Simulation summary

Formula  Symmetry  Method  Mixing energy relative to Ba2YInSe5 and Ba2YScSe5 in the Cmc21 structure [meV atom⁻¹]  Directionally averaged hole effective mass (harmonic mean) [mₑ]
InScY2Ba4Se10  Cm, no. 8  PBEsol  3.484  0.458